second intermediate in the aqueous cleavage of the B-O bond of BF2-OSi(OH)3 (a cluster model of borosilicate glass) by water, 3 further explicit waters, in pure water, associative path; at this point: adduct
functional: B3LYP-D4/C-PCM
B(central)–O(leaving) bond length: 1.558 angstrom

the intermediate in the aqueous cleavage of the B-O bond of [B(OH)F2-OSiH3]⁻ (a cluster model of borosilicate glass) by F⁻, 3 further explicit waters, etchant at 1 mol/L, dissociative path; at this point: with the bond broken and nothing in its place
functional: B3LYP-D4/C-PCM
remark: continuum solvation is poor at so high a charge
B(central)–O(leaving) bond length: 4.156 angstrom

first transition state in the aqueous cleavage of the B-O bond of B(OH)2-OSi(OH)3 (a cluster model of borosilicate glass) by water (helped by ethylenediamine), 3 further explicit waters, etchant at 1 mol/L, associative path; at this point: B-O forms
functional: B3LYP-D4/C-PCM
B(central)–O(leaving) bond length: 1.396 angstrom
abs(ν$_{imag}$): 235 cm-1
bond-forming B–O distance: 1.962 angstrom
angle θ between the incipient bond and the bond to the leaving group (LG): 103 degrees

the intermediate in the aqueous cleavage of the B-O bond of B(OH)F-OSi(OH)3 (a cluster model of borosilicate glass) by HF2⁻, 3 further explicit waters, etchant at 1 mol/L, associative path; at this point: adduct
functional: B3LYP-D4/C-PCM
B(central)–O(leaving) bond length: 1.437 angstrom

second intermediate in the aqueous cleavage of the B-O bond of B(OH)2-OSi(OH)3 (a cluster model of borosilicate glass) by H3PO4, 2 further explicit waters, etchant at 1 mol/L, associative path; at this point: adduct
functional: B3LYP-D4/C-PCM
B(central)–O(leaving) bond length: 1.561 angstrom

second transition state in the aqueous cleavage of the B-O bond of B(OH)2-OSi(OH)3 (a cluster model of borosilicate glass) by HF with acetic acid, 3 further explicit waters, etchant at 1 mol/L, its parts already together, associative path; at this point: H transfer
functional: B3LYP-D4/C-PCM
B(central)–O(leaving) bond length: 1.444 angstrom
abs(ν$_{imag}$): 641 cm-1

the second intermediate in the aqueous cleavage of the B-O bond of B(OH)2-OSi(OH)3 (a cluster model of borosilicate glass) by water (helped by F⁻), 3 further explicit waters, etchant at 1 mol/L, associative path; at this point: adduct
functional: B3LYP-D4/C-PCM
B(central)–O(leaving) bond length: 1.456 angstrom

first transition state in the aqueous cleavage of the B-O bond of [B(OH)2F-OSiH3]⁻ (a cluster model of borosilicate glass) by H3PO4, 3 further explicit waters, etchant at 1 mol/L, dissociative path; at this point: B-O breaks and H transfer
functional: B3LYP-D4/C-PCM
B(central)–O(leaving) bond length: 1.902 angstrom
abs(ν$_{imag}$): 229 cm-1

gaseous BO, name: boron monoxide
functional: ωB97X-D3(BJ)
interatomic distance d(B-O): 1.203 angstrom

the second transition state in the aqueous cleavage of the B-O bond of B(OH)2-OSi(OH)3 (a cluster model of borosilicate glass) by water (helped by H3PO4), 3 further explicit waters, etchant at 1 mol/L, associative path; at this point: 2 H transfers
functional: B3LYP-D4/C-PCM
B(central)–O(leaving) bond length: 1.615 angstrom
abs(ν$_{imag}$): 473 cm-1

third transition state in the aqueous cleavage of the B-O bond of B(OH)2-OSi(OH)3 (a cluster model of borosilicate glass) by acid hydrolysis with H3O⁺, 1 further explicit water, etchant at 1 mol/L, associative path; at this point: B-O breaks and H transfer
functional: B3LYP-D4/C-PCM
B(central)–O(leaving) bond length: 1.796 angstrom
abs(ν$_{imag}$): 383 cm-1

intermediate of the gas-phase ligand exchange Rh(acac)(cod) + BH3 → RhH(cod) + BH2OC(CH3)(CHC(CH3)(O)), singlet, with both the old and the new bonds; acac: acetylacetonate, cod: 1,5-cyclooctadiene
functional: ωB97X-D3(BJ)
distance between the B and O atoms that become bonded in the reaction: 1.49 angstrom
Mayer bond order for the boron–oxygen bond established in the course of the reaction: 0.78

the second intermediate in the aqueous cleavage of the B-O bond of B(OH)2-OH by H2O2 (keeping its O-O bond), 3 further explicit waters, etchant at 1 mol/L, associative path; at this point: adduct
functional: B3LYP-D4/C-PCM
B(central)–O(leaving) bond length: 1.609 angstrom

reactant complex of the gas-phase ligand exchange Pt(acac)2 + BH3 → PtH(acac) + BH2OC(CH3)(CHC(CH3)(O)), singlet; acac: acetylacetonate
functional: ωB97X-D3(BJ)
distance between the B and O atoms that become bonded in the reaction: 3.21 angstrom
Mayer bond order for the boron–oxygen bond established in the course of the reaction: 0.00

third intermediate in the aqueous cleavage of the B-O bond of B(OH)2-OSi(OH)3 (a cluster model of borosilicate glass) by HF with acetic acid, 3 further explicit waters, etchant at 1 mol/L, its parts already together, associative path; at this point: adduct
functional: B3LYP-D4/C-PCM
B(central)–O(leaving) bond length: 1.610 angstrom
boron–fluorine distance in the new bond: 1.401 angstrom
angle of the new bond relative to the bond to the leaving group: 104 degrees

aqueous [BF2(OH)-OH]⁻, pre-attack state, target bond denoted by the dash
functional: B3LYP-D4/C-PCM
B(central)–O(leaving) bond length: 1.444 angstrom

the second transition state in the aqueous cleavage of the B-O bond of B(OH)2-OSi(OH)3 (a cluster model of borosilicate glass) by HF2⁻, 3 further explicit waters, etchant at 1 mol/L, associative path; at this point: H transfer
functional: B3LYP-D4/C-PCM
B(central)–O(leaving) bond length: 1.442 angstrom
abs(ν$_{imag}$): 452 cm-1

the first intermediate in the aqueous cleavage of the B-O bond of B(OH)2-OSi(OH)3 (a cluster model of borosilicate glass) by HF, 3 further explicit waters, etchant at 1 mol/L, associative path; at this point: adduct
functional: B3LYP-D4/C-PCM
B(central)–O(leaving) bond length: 1.453 angstrom
boron–fluorine distance in the new bond: 1.439 angstrom
angle of the new bond relative to the bond to the leaving group: 108 degrees

first intermediate in the aqueous cleavage of the B-O bond of B(OH)F-OSi(OH)3 (a cluster model of borosilicate glass) by acid hydrolysis with H3O⁺, 3 further explicit waters, etchant at 1 mol/L, associative path; at this point: adduct
functional: B3LYP-D4/C-PCM
B(central)–O(leaving) bond length: 1.415 angstrom

second transition state in the aqueous cleavage of the B-O bond of [B(OH)3-OSiH3]⁻ (a cluster model of borosilicate glass) by F⁻, 3 further explicit waters, etchant at 1 mol/L, dissociative path; at this point: B-F forms
functional: B3LYP-D4/C-PCM
remark: continuum solvation is poor at so high a charge
B(central)–O(leaving) bond length: 3.525 angstrom
abs(ν$_{imag}$): 250 cm-1
bond-forming B–F distance: 1.969 angstrom
angle θ between the incipient bond and the bond to the leaving group (LG): 81 degrees

first transition state in the aqueous cleavage of the B-O bond of B(OH)2-OSi(OH)3 (a cluster model of borosilicate glass) by water (helped by NH4⁺), 3 further explicit waters, etchant at 1 mol/L, associative path; at this point: B-O forms
functional: B3LYP-D4/C-PCM
B(central)–O(leaving) bond length: 1.395 angstrom
abs(ν$_{imag}$): 228 cm-1
bond-forming B–O distance: 2.011 angstrom
angle θ between the incipient bond and the bond to the leaving group (LG): 101 degrees

intermediate complex in the ligand exchange Nb(CH$_{3}$O)$_{5}$ + BH$_{3}$ → NbH(CH$_{3}$O)$_{4}$ + BH$_{2}$OCH$_{3}$ in the gas phase, singlet, with both the reactant and the product bonds
functional: ωB97X-D3(BJ)
distance between the B and O atoms that become bonded in the reaction: 1.53 angstrom
Mayer bond order for the boron–oxygen bond established in the course of the reaction: 0.68

second transition state in the aqueous cleavage of the B-O bond of B(OH)2-OPO(OH)2 (a cluster model of borophosphosilicate glass) by HF with H3O⁺, 3 further explicit waters, etchant at 1 mol/L, its parts already together, associative path; at this point: B-O breaks
functional: B3LYP-D4/C-PCM
B(central)–O(leaving) bond length: 2.031 angstrom
abs(ν$_{imag}$): 182 cm-1

second transition state in the aqueous cleavage of the B-O bond of B(OH)2-OSi(OH)3 (a cluster model of borosilicate glass) by NH2OH (by its O), 3 further explicit waters, etchant at 1 mol/L, associative path; at this point: H transfer
functional: B3LYP-D4/C-PCM
B(central)–O(leaving) bond length: 1.567 angstrom
abs(ν$_{imag}$): 315 cm-1